Computed values

PBE0-D3(BJ)//ωB97X-D3(BJ) run on gaseous RhOCl2, name: dichlorooxorhodium (remark: not checked against measurements; a ground state's spin is unsure) finished: adiabatic ionisation energy = 10.34 eV
B2GP-PLYP-D3(BJ)//ωB97X-D3(BJ) run on gaseous La(iPrCp), name: (isopropylcyclopentadienyl)lanthanum (remark: not checked against measurements; a ground state's spin is unsure) finished: AIE (cation rearranges) = 4.55 eV
ωB97M-V//ωB97X-D3(BJ) run on gaseous (CF3)2CFC(O)CF2 (remark: not checked against measurements) finished: adiabatic ionisation energy = 9.29 eV
PBE0-D3(BJ)//ωB97X-D3(BJ) run on gaseous TiF3, name: titanium trifluoride (remark: not checked against measurements) finished: adiabatic ionisation energy = 9.37 eV, vertical electron affinity EA_v = 0.77 eV, adiabatic electron affinity = 0.89 eV, vertical detachment energy of the anion = 1.13 eV
ωB97M-V//ωB97X-D3(BJ) run on gaseous TaCl5(SMe2), name: pentachloro(dimethyl sulfide)tantalum (remark: not checked against measurements; DFT may falsely share the charge between the ion's pieces) finished: adiabatic ionization energy (cation is a weakly bound complex of fragments) = 8.95 eV
CCSD(T)//ωB97X-D3(BJ) run on gaseous PI3, name: phosphorus triiodide (remark: not checked against measurements) finished: adiabatic ionisation energy = 8.67 eV, vertical electron affinity EA_v = 1.08 eV, adiabatic electron affinity = 2.00 eV, vertical detachment energy of the anion = 2.91 eV
ωB97M-V//ωB97X-D3(BJ) run on gaseous Mg(tBu), name: (tert-butyl)magnesium (remark: not checked against measurements) finished: adiabatic ionisation energy = 6.20 eV
PBE0-D3(BJ)//ωB97X-D3(BJ) run on gaseous Ga(CF3), name: (trifluoromethyl)gallium (remark: not checked against measurements) finished: adiabatic ionisation energy = 8.35 eV, vertical electron affinity EA_v = 0.60 eV, adiabatic electron affinity = 0.67 eV, vertical detachment energy of the anion = 0.73 eV
B2GP-PLYP-D3(BJ)//ωB97X-D3(BJ) run on gaseous Zr(NEt2)2, name: bis(diethylamido)zirconium (remark: not checked against measurements; a ground state's spin is unsure) finished: AIE (cation rearranges) = 4.88 eV
r2SCAN-D4//ωB97X-D3(BJ) run on gaseous Hf(OMe)4(NHMe2), name: (dimethylamine)tetramethoxohafnium (remark: not checked against measurements; DFT may falsely share the charge between the ion's pieces) finished: adiabatic ionization energy (cation is a weakly bound complex of fragments) = 7.52 eV
ωB97M-V//ωB97X-D3(BJ) run on gaseous ReOF2, name: difluorooxorhenium (remark: not checked against measurements; a ground state's spin is unsure) finished: adiabatic ionisation energy = 9.71 eV, adiabatic electron affinity = 1.67 eV, vertical detachment energy of the anion = 2.57 eV
ωB97M-V//ωB97X-D3(BJ) run on gaseous OF2, name: oxygen difluoride finished: adiabatic ionisation energy = 12.95 eV
ωB97M-V//ωB97X-D3(BJ) run on gaseous (CH3)3CNCHCNC(CH3)3 (remark: not checked against measurements) finished: adiabatic ionisation energy = 5.58 eV
r2SCAN-D4//ωB97X-D3(BJ) run on gaseous SnCl(NMe2), name: chloro(dimethylamido)tin (remark: not checked against measurements; a structure keeps a stray imaginary mode) finished: adiabatic ionisation energy = 7.73 eV
ωB97M-V//ωB97X-D3(BJ) run on gaseous Zn(NEt2), name: (diethylamido)zinc (remark: not checked against measurements; the ion is at best metastable) finished: adiabatic ionisation energy = 7.10 eV
PBE0-D3(BJ)//ωB97X-D3(BJ) run on gaseous SeO2, name: selenium dioxide (remark: not checked against measurements) finished: adiabatic ionisation energy = 11.52 eV, vertical electron affinity EA_v = 1.72 eV, vertical detachment energy of the anion = 2.16 eV
PBE0-D3(BJ)//ωB97X-D3(BJ) run on gaseous SiHFCl, name: chlorofluorosilyl radical finished: adiabatic ionisation energy = 8.15 eV
B2GP-PLYP-D3(BJ)//ωB97X-D3(BJ) run on gaseous Al(CF3)3, name: tris(trifluoromethyl)aluminium (remark: not checked against measurements) finished: adiabatic ionization energy (cation is a weakly bound complex of fragments) = 7.80 eV, vertical electron affinity EA_v = 1.33 eV, adiabatic electron affinity = 2.34 eV, vertical detachment energy of the anion = 3.41 eV
r2SCAN-D4//ωB97X-D3(BJ) run on gaseous HfCp, name: (cyclopentadienyl)hafnium (remark: not checked against measurements; a ground state's spin is unsure) finished: adiabatic ionisation energy = 5.90 eV
ωB97M-V//ωB97X-D3(BJ) run on gaseous InCl(NEtMe), name: chloro(ethylmethylamido)indium (remark: not checked against measurements; the ion is at best metastable) finished: AIE (cation rearranges) = 7.01 eV
PBE0-D3(BJ)//ωB97X-D3(BJ) run on gaseous BCl(NH2)2, name: diaminochloroborane (remark: not checked against measurements) finished: adiabatic ionisation energy = 9.41 eV
CCSD(T)//ωB97X-D3(BJ) run on gaseous Mo(CO)2(PH3), name: dicarbonyl(phosphine)molybdenum (remark: not checked against measurements; a ground state's spin is unsure) finished: adiabatic ionisation energy = 7.19 eV
ωB97M-V//ωB97X-D3(BJ) run on gaseous CF2ICF2I, name: tetrafluoro-1,2-diiodoethane (remark: not checked against measurements) finished: AIE (cation rearranges) = 9.54 eV, vertical electron affinity EA_v = 0.52 eV, AEA to a weakly bound anionic complex of fragments = 1.99 eV, negative-ion vertical detachment energy (ion made up of loosely held fragments) = 3.37 eV
CCSD(T)//ωB97X-D3(BJ) run on gaseous TiCl2Br, name: bromodichlorotitanium (remark: not checked against measurements; a large triples correction) finished: adiabatic ionisation energy = 8.73 eV
ωB97M-V//ωB97X-D3(BJ) run on gaseous ZrCl3(NHMe2), name: trichloro(dimethylamine)zirconium (remark: not checked against measurements) finished: adiabatic ionisation energy = 5.99 eV
ωB97M-V//ωB97X-D3(BJ) run on gaseous Hf(SiMe3)(OMe)2, name: dimethoxo(trimethylsilyl)hafnium (remark: not checked against measurements) finished: adiabatic ionisation energy = 5.63 eV
B2GP-PLYP-D3(BJ)//ωB97X-D3(BJ) run on gaseous AlBr2, name: aluminium dibromide finished: adiabatic ionisation energy = 7.53 eV
ωB97M-V//ωB97X-D3(BJ) run on gaseous MoCp2Br, name: bromobis(cyclopentadienyl)molybdenum (remark: not checked against measurements; a ground state's spin is unsure) finished: adiabatic ionisation energy = 6.32 eV
PBE0-D3(BJ)//ωB97X-D3(BJ) run on gaseous Se(NH2)(OiPr), name: amido(isopropoxo)selenium (remark: not checked against measurements; the ion is at best metastable) finished: adiabatic ionisation energy = 7.82 eV
PBE0-D3(BJ)//ωB97X-D3(BJ) run on gaseous Ni(EtCp), name: (ethylcyclopentadienyl)nickel (remark: a ground state's spin is unsure) finished: adiabatic ionisation energy = 6.50 eV
ωB97M-V//ωB97X-D3(BJ) run on gaseous CF3OCFCF (remark: not checked against measurements; a ground state's spin is unsure) finished: adiabatic ionisation energy = 9.42 eV
CCSD(T)//ωB97X-D3(BJ) run on gaseous Ru(EtCp), name: (ethylcyclopentadienyl)ruthenium (remark: not checked against measurements) finished: adiabatic ionisation energy = 5.46 eV, vertical electron affinity EA_v = 0.61 eV